Task: estimate the Boltzmann equation in r2SCAN, with Os's mass set to 101.1 result for cubic OsGe in P213 (temperature: 300, mass of: Os, mass: 101.1).
Answer: relative coherence contribution to the lattice thermal conductivity at room temperature (BTE, r2SCAN, one element's mass changed) 1.47 %, Γ_4ph/Γ_total of heat-carrying phonons at room temperature (r2SCAN, BTE, mass of one element changed) 4.5 %, κ-weighted median phonon MFP at room temperature with mass substitution on one element (Boltzmann transport, r2SCAN meta-GGA) 42.0 nm, κL along a at room temperature (BTE, r2SCAN, one element's mass modified) 10.84 W/mK, b-direction κph at room temperature from the Peierls–Boltzmann equation at the r²SCAN level, with one element assigned a different atomic mass 10.84 W/mK and κL along c at room temperature (r2SCAN BTE, mass of one atomic species changed) 10.84 W/mK

Q: What does Boltzmann equation in r2SCAN+rVV10, with Ag's mass set to 63.5 give for chalcopyrite silver aluminum telluride (temperature: 300, mass of: Ag, mass: 63.5)?
A: The relative coherence contribution to the lattice thermal conductivity at room temperature (BTE, r2SCAN, one element's mass changed) is 4.12 %, the Γ_4ph/Γ_total of heat-carrying phonons at room temperature (r2SCAN, BTE, mass of one element changed) is 29.5 %, the κ-weighted median phonon MFP at room temperature with mass substitution on one element (Boltzmann transport, r2SCAN meta-GGA) is 36.0 nm, the κL along a at room temperature (BTE, r2SCAN, one element's mass modified) is 2.29 W/mK, the b-direction κph at room temperature from the Peierls–Boltzmann equation at the r²SCAN level, with one element assigned a different atomic mass is 2.29 W/mK and the κL along c at room temperature (r2SCAN BTE, mass of one atomic species changed) is 2.02 W/mK.

Q: What does Boltzmann equation in r2SCAN, with Mg's mass set to 65.4 give for tetragonal ordered MgTe0.5Se0.5 in P-4m2 (temperature: 300, mass of: Mg, mass: 65.4)?
A: The relative coherence contribution to the lattice thermal conductivity at room temperature (BTE, r2SCAN, one element's mass changed) is 0.52 %, the Γ_4ph/Γ_total of heat-carrying phonons at room temperature (r2SCAN, BTE, mass of one element changed) is 14.1 %, the κ-weighted median phonon MFP at room temperature with mass substitution on one element (Boltzmann transport, r2SCAN meta-GGA) is 110.8 nm, the κL along a at room temperature (BTE, r2SCAN, one element's mass modified) is 11.32 W/mK, the b-direction κph at room temperature from the Peierls–Boltzmann equation at the r²SCAN level, with one element assigned a different atomic mass is 11.32 W/mK and the κL along c at room temperature (r2SCAN BTE, mass of one atomic species changed) is 9.65 W/mK.

Task: estimate the Boltzmann equation in r2SCAN, with Cs's mass set to 300 result for cubic CsVN2 in Fd-3m (temperature: 300, mass of: Cs, mass: 300.0).
Answer: relative coherence contribution to the lattice thermal conductivity at room temperature (BTE, r2SCAN, one element's mass changed) 15.00 %, Γ_4ph/Γ_total of heat-carrying phonons at room temperature (r2SCAN, BTE, mass of one element changed) 18.0 %, κ-weighted median phonon MFP at room temperature with mass substitution on one element (Boltzmann transport, r2SCAN meta-GGA) 6.1 nm, κL along a at room temperature (BTE, r2SCAN, one element's mass modified) 8.35 W/mK, b-direction κph at room temperature from the Peierls–Boltzmann equation at the r²SCAN level, with one element assigned a different atomic mass 8.35 W/mK and κL along c at room temperature (r2SCAN BTE, mass of one atomic species changed) 8.35 W/mK

Q: What does Boltzmann equation in r2SCAN, with O's mass set to 49.6 give for SrAu2O4 in I41/a (temperature: 300, mass of: O, mass: 49.6)?
A: The relative coherence contribution to the lattice thermal conductivity at room temperature (BTE, r2SCAN, one element's mass changed) is 2.84 %, the Γ_4ph/Γ_total of heat-carrying phonons at room temperature (r2SCAN, BTE, mass of one element changed) is 3.9 %, the κ-weighted median phonon MFP at room temperature with mass substitution on one element (Boltzmann transport, r2SCAN meta-GGA) is 50.5 nm, the κL along a at room temperature (BTE, r2SCAN, one element's mass modified) is 7.88 W/mK, the b-direction κph at room temperature from the Peierls–Boltzmann equation at the r²SCAN level, with one element assigned a different atomic mass is 7.88 W/mK and the κL along c at room temperature (r2SCAN BTE, mass of one atomic species changed) is 9.34 W/mK.

Q: What does Boltzmann equation in r2SCAN, with Sr's mass set to 16 give for SrBe3O4 in P-62c (temperature: 300, mass of: Sr, mass: 16.0)?
A: The relative coherence contribution to the lattice thermal conductivity at room temperature (BTE, r2SCAN, one element's mass changed) is 4.92 %, the Γ_4ph/Γ_total of heat-carrying phonons at room temperature (r2SCAN, BTE, mass of one element changed) is 8.0 %, the κ-weighted median phonon MFP at room temperature with mass substitution on one element (Boltzmann transport, r2SCAN meta-GGA) is 13.1 nm, the κL along a at room temperature (BTE, r2SCAN, one element's mass modified) is 12.11 W/mK, the b-direction κph at room temperature from the Peierls–Boltzmann equation at the r²SCAN level, with one element assigned a different atomic mass is 12.11 W/mK and the κL along c at room temperature (r2SCAN BTE, mass of one atomic species changed) is 11.63 W/mK.

Task: estimate the Boltzmann equation in r2SCAN, with Ge's mass set to 28.1 result for monoclinic TiGe2O6 in C2/c (temperature: 300, mass of: Ge, mass: 28.1).
Answer: relative coherence contribution to the lattice thermal conductivity at room temperature (BTE, r2SCAN, one element's mass changed) 16.40 %, Γ_4ph/Γ_total of heat-carrying phonons at room temperature (r2SCAN, BTE, mass of one element changed) 29.8 %, κ-weighted median phonon MFP at room temperature with mass substitution on one element (Boltzmann transport, r2SCAN meta-GGA) 4.5 nm, κL along a at room temperature (BTE, r2SCAN, one element's mass modified) 2.78 W/mK, b-direction κph at room temperature from the Peierls–Boltzmann equation at the r²SCAN level, with one element assigned a different atomic mass 2.94 W/mK and κL along c at room temperature (r2SCAN BTE, mass of one atomic species changed) 4.94 W/mK

Task: estimate the Boltzmann equation in r2SCAN+rVV10, with Al's mass set to 62 result for tetragonal In2AlSb3 in I-4m2 (temperature: 300, mass of: Al, mass: 62.0).
Answer: relative coherence contribution to the lattice thermal conductivity at room temperature (BTE, r2SCAN, one element's mass changed) 0.65 %, Γ_4ph/Γ_total of heat-carrying phonons at room temperature (r2SCAN, BTE, mass of one element changed) 20.6 %, κ-weighted median phonon MFP at room temperature with mass substitution on one element (Boltzmann transport, r2SCAN meta-GGA) 215.1 nm, κL along a at room temperature (BTE, r2SCAN, one element's mass modified) 12.97 W/mK, b-direction κph at room temperature from the Peierls–Boltzmann equation at the r²SCAN level, with one element assigned a different atomic mass 12.97 W/mK and κL along c at room temperature (r2SCAN BTE, mass of one atomic species changed) 8.19 W/mK